Simulation summary

Q: What does PBEsol ΔSCF on r2SCAN+rVV10 geometries give for a surface Rh atom (bonded to 9 Rh, and to C and W of the adsorbate; level with the adsorbate-free surface's top heavy atom; one of 3 alike) beside the adsorbed product of the step W(CO)5* → W(CO)4* + CO* (earlier: W(CO)6 dissociates at its bond to CO) on bare Rh(111) (coverage 1.01 per nm²) (remark: its lab check passed, but had no case like this; the product may have lower forms)?
A: The core-level Rh 3d5/2 binding energy (from the Fermi level, calibrated to one measured line) is 307.17 eV and the core-level Rh 3d5/2 binding-energy shift (relative to the substrate's own line) is -0.05 eV.